Calculations on orthorhombic MgP4O11 (#64) with r2SCAN yield a P 3p electron count per atom (filled states) of 1.1, an occupied P 3p band centre relative to the VBM of -5.98 eV, an O 2p electron count per atom (filled states) of 5.0 and an occupied O 2p band centre relative to the VBM of -3.12 eV.
With r2SCAN, we obtain for tetragonal Al2TaZr2 (#127) a Zr 4d electron count per atom (filled states) of 3.2, a Zr 4d-band center vs. E_F (occupied states) of -1.41 eV, a Ta 5d electron count per atom (filled states) of 3.8, a Ta 5d-band center vs. E_F (occupied states) of -1.20 eV, an Al 3p electron count per atom (filled states) of 2.4 and an Al 3p-band center vs. E_F (occupied states) of -2.02 eV.
Calculations on CsClO4 (Pnma) with r2SCAN yield a Cs 5p electron count per atom (filled states) of 6.0, an occupied Cs 5p band centre relative to the VBM of -5.16 eV, a Cl 3p electron count per atom (filled states) of 1.4, an occupied Cl 3p band centre relative to the VBM of -7.00 eV, an O 2p electron count per atom (filled states) of 4.7 and an occupied O 2p band centre relative to the VBM of -2.45 eV.
With r2SCAN, we obtain for cubic TiInBa2O6 (#225) a Ti 3d electron count per atom (filled states) of 2.0, a Ti 3d-band center vs. E_F (occupied states) of -2.69 eV, an O 2p electron count per atom (filled states) of 5.0 and an O 2p-band center vs. E_F (occupied states) of -1.67 eV.
Calculations on triclinic Mn3OF8 (#2) with r2SCAN+U yield a Mn 3d electron count per atom (filled states) of 4.7, an occupied Mn 3d band centre relative to the VBM of -4.21 eV, an O 2p electron count per atom (filled states) of 4.8, an occupied O 2p band centre relative to the VBM of -2.63 eV, a F 2p electron count per atom (filled states) of 5.6 and an occupied F 2p band centre relative to the VBM of -4.29 eV.
With r2SCAN+rVV10, we obtain for monoclinic LiBrF6 (#12) a Br 4p electron count per atom (filled states) of 2.2, an occupied Br 4p band centre relative to the VBM of -7.17 eV, a F 2p electron count per atom (filled states) of 5.4 and an occupied F 2p band centre relative to the VBM of -2.73 eV.
With r2SCAN+rVV10, we obtain for C15H20O4S (P-1) a S 3p electron count per atom (filled states) of 1.7 and an occupied S 3p band centre relative to the VBM of -7.16 eV.
With r2SCAN+rVV10, we obtain for triclinic C11H17CdCl2N3 (#2) a N 2p electron count per atom (filled states) of 3.5, an occupied N 2p band centre relative to the VBM of -4.20 eV, a H 1s electron count per atom (filled states) of 0.7, an occupied H 1s band centre relative to the VBM of -5.25 eV, a Cd 4d electron count per atom (filled states) of 10 and an occupied Cd 4d band centre relative to the VBM of -6.59 eV.
Calculations on monoclinic CrTeS4 (#10) with r2SCAN+rVV10 yield a Cr 3d electron count per atom (filled states) of 4.7, a Cr 3d-band center vs. E_F (occupied states) of -2.60 eV, a Te 5s electron count per atom (filled states) of 1.8, a Te 5s-band center vs. E_F (occupied states) of -12.35 eV, a Te 5p electron count per atom (filled states) of 3.0 and a S 3p electron count per atom (filled states) of 4.5.
With r2SCAN+rVV10, we obtain for CsTe3Se (P-1) a Se 4p electron count per atom (filled states) of 4.5 and an occupied Se 4p band centre relative to the VBM of -2.37 eV.
With r2SCAN, we obtain for Ba2Au7As (P-4m2) an As 4p electron count per atom (filled states) of 3.9 and an As 4p-band center vs. E_F (occupied states) of -3.38 eV.
Calculations on Zr5InBi3 (P63/mcm) with r2SCAN yield a Zr 4d electron count per atom (filled states) of 3.2, a Zr 4d-band center vs. E_F (occupied states) of -2.04 eV, an In 5s electron count per atom (filled states) of 1.1, an In 5s-band center vs. E_F (occupied states) of -6.38 eV, an In 5p electron count per atom (filled states) of 2.3 and an In 5p-band center vs. E_F (occupied states) of -2.91 eV.
With r2SCAN, we obtain for Mg2Au2SbAs (Pm) an As 4s electron count per atom (filled states) of 1.9, an As 4s-band center vs. E_F (occupied states) of -11.67 eV, an As 4p electron count per atom (filled states) of 4.2 and an As 4p-band center vs. E_F (occupied states) of -3.92 eV.
Calculations on Ho5Tl3 (P63/mcm) with r2SCAN yield a Ho 5d electron count per atom (filled states) of 1.9, a Ho 5d-band center vs. E_F (occupied states) of -1.36 eV, a Tl 6s electron count per atom (filled states) of 1.3, a Tl 6s-band center vs. E_F (occupied states) of -6.75 eV, a Tl 6p electron count per atom (filled states) of 2.5 and a Tl 6p-band center vs. E_F (occupied states) of -1.40 eV.
With r2SCAN, we obtain for hexagonal GaZnHf (#187) a Ga 4p electron count per atom (filled states) of 2.8 and a Ga 4p-band center vs. E_F (occupied states) of -3.52 eV.
Calculations on orthorhombic La4AsP2N (#63) with r2SCAN+rVV10 yield a La 5d electron count per atom (filled states) of 1.8, an occupied La 5d band centre relative to the VBM of -2.43 eV, a La 4f electron count per atom (filled states) of 0.2, an occupied La 4f band centre relative to the VBM of -1.34 eV, an As 4s electron count per atom (filled states) of 1.6 and an occupied As 4s band centre relative to the VBM of -9.35 eV.